Computed values

We ran DFT-r2SCAN on TiV2C2 (space group R-3m, No. 166) and found that its DOS near EF (about ±0.2 eV) is 0.330 states/eV per atom.
When VAl (space group R-3m, No. 166) is calculated with PET-MAD-S 1.6 (machine-learned potential), the ΔHf is -0.1 eV per atom.
When Co2PdSn4 (space group R-3m, No. 166) ((0001) biaxial strain, ε = +2.25%) is calculated with MGGAC, the DOS near EF (about ±0.2 eV) is 0.623 states/eV per atom.
We ran DFT-PBEsol on anticotunnite Li2S ((100) biaxial strain, ε = -1.5%) and found that its energy relative to the unstrained structure is 2.173 meV per atom and its ⟨σ∥⟩ (tension positive) is -1.704 GPa.
When Al2PSb (space group Pmc21) (+1.2% uniaxial strain along [001]) is calculated with DFT-PBEsol (remark: without LO-TO splitting), the highest-frequency Γ mode without LO–TO splitting is 413 1/cm.
When Mg2LaZn2 (space group I4/mmm, No. 139) ((110) biaxial strain, ε = -1%) is calculated with DFT (LDA), the cell volume per atom is 21 Å³ per atom.
We ran DFT-HSE06 on ordered Mg0.25Cd0.75S0.5Se0.5 (space group R3m, No. 160) ((0001) biaxial strain, ε = +2%) and found that its cell volume per atom is 21 Å³ per atom.
When Li2BaTiO4 (space group I-42m) (+1.5% uniaxial strain along [001]) is calculated with DFT-PBEsol, the energy relative to the unstrained structure is 0.821 meV per atom and the applied uniaxial stress (σ > 0 for tension) is 1.311 GPa.
We ran DFT (LDA) on Zr2Fe2Al (space group Immm, No. 71) (+3% strain applied along the [100] axis) and found that its DOS near EF (about ±0.2 eV) is 0.762 states/eV per atom, its energy relative to the unstrained structure is 5.774 meV per atom and its applied uniaxial stress (σ > 0 for tension) is 4.037 GPa.
We ran OFR2 on In3Sc2Au2Zn (space group P-4m2, No. 115) and found that its DOS near EF (about ±0.2 eV) is 0.419 states/eV per atom.
We ran DFT-PBEsol on ordered Ge0.625Si0.375 (space group Pm, No. 6) (+3.6% (001) biaxial strain, out-of-plane dimension fixed) and found that its calculated E_gap is 0.0 eV.
We ran DFT-r2SCAN on ordered InAs0.25Sb0.75 (space group P-4m2, No. 115) and found that its cell volume per atom is 34 Å³ per atom.
When ordered CdGeAs0.5P1.5 (space group C2, No. 5) is calculated with DFT-PBEsol (remark: without LO-TO splitting), the highest-frequency Γ mode without LO–TO splitting is 370 1/cm.
We ran DFT-HSE06 on IrPt3Sn8 (space group Pm-3m) and found that its cell volume per atom is 22 Å³ per atom.
We ran PBEsol+D3 on HgZn3SeTe3 (space group P3m1) and found that its calculated E_gap is 0.0 eV.
When CsK2Bi (space group Fm-3m, No. 225) is calculated with DFT (LDA), the ΔHf is -0.5 eV per atom.